At the SevenNet-l3i5 (machine-learned potential) level, LiBrF6 (R-3m) shows a lowest ω_opt(Γ) (< 0 if imaginary) of -233.2 1/cm. According to DFT-r2SCAN, AuSbO2 (No. 166) (on the lattice of InSbO2) has an average nearest-neighbour interatomic distance of 2.172 Å and an average nearest-neighbor distance at the 6-coordinate Au site of 2.275 Å. At the DFT-r2SCAN level, bismuth indate (No. 62) shows a G_Hill of 60.23 GPa, a modulus of elasticity (Hill average) of 159.3 GPa, a Poisson's ratio (Hill) of 0.322, a polycrystalline longitudinal sound velocity of 5.063 km/s and a vt (polycrystal) of 2.594 km/s. Measurements on unstrained LaFeO3 (Pnma) find an ordered moment of 4.6 μB (for Fe). At the DFT (LDA) level, rhombohedral LaFeO3 (R-3c) (+1% uniaxial strain along [11-20]) shows a maximum local spin moment of 3.515 Bohr magnetons.